Calculated properties

| Formula | Symmetry | System | Method | Remark | Result |
|---|---|---|---|---|---|
| hexagonal CaHf<sub>3</sub>N<sub>4</sub> (calcium hafnium nitride) | P6<sub>3</sub>/mmc, no. 194 | - | r²SCAN | - | crystal density 10.71 g cm⁻³; formation energy ΔE<sub>cp</sub> relative to the most competing phases 25 meV per atom; cohesive energy of the solid 6.89 eV atom⁻¹; DOS(E<sub>F</sub>) 0.19 per eV per atom |
| TaRu3 | P-6m2 | - | r²SCAN | - | G 60 GPa; Young's modulus (Y) 169 GPa |
| Hf4ZnGa11 | P4mm | (001) surface | r²SCAN | - | γ<sub>surf</sub> 1.28 J m-2 |
| tetragonal Ba2ErO3Br(001) surface | P4/nmm | - | r²SCAN | - | γ<sub>surf</sub> 0.11 J m-2 |
| rhombohedral intermetallic Au<sub>5</sub>In | R32, no. 155 | - | r²SCAN | - | net spin moment 0.00 Bohr magnetons per atom |
| orthorhombic intermetallic Ta<sub>13</sub>Cr<sub>3</sub> | Amm2, no. 38 | - | r²SCAN | - | cell volume per atom 17.2 A^3/atom |
| tetragonal La<sub>5</sub>InSe<sub>4</sub> (lanthanum indium selenide) | I4/m, no. 87 | (3 1 0) surface | PBEsol | - | γ<sub>surf</sub> 0.60 J m-2 |
| Cs2Ag3Bi2 | R-3m | - | r²SCAN | the magnetic order is undecided | net spin moment 0.14 Bohr magnetons per atom |